crystal	theory	energy change from the start [eV]
Si: the Si(001) surface with 1 Cl, 3 Ge and 2 Si added, structure c558c4	DFT-r2SCAN	-2.30